DFT results

| Compound | Symmetry | System | Functional | Result |
|---|---|---|---|---|
| ZnTiN<sub>2</sub> (zinc titanium nitride) | Pna2<sub>1</sub> | - | r²SCAN | density ρ 4.90 g/cc; E<sub>compound</sub> − E<sub>competing</sub> phases -57 meV/atom; cohesive energy (E<sub>coh</sub>) 5.00 eV atom⁻¹ |
| LaPrS<sub>3</sub> | Pnma | temperature: 300 | Boltzmann equation in the hybrid HSE06 | orientationally averaged κ<sub>ph</sub> at T = 300 K from the BTE with HSE06 force constants 2.58 W m⁻¹ K⁻¹; HSE06 Boltzmann-transport lattice thermal conductivity κ<sub>l</sub> along the poorest-conducting direction at 300 K 1.74 W m⁻¹ K⁻¹; ratio of κ<sub>L</sub> along the most conductive direction to that along the least conductive at 300 K (Boltzmann transport, HSE06) 2.11; mean relative phonon linewidth at 300 K (BTE, HSE06) 2.02 %; off-diagonal share of the lattice thermal conductivity at 300 K in an HSE06 BTE calculation 7.82 % |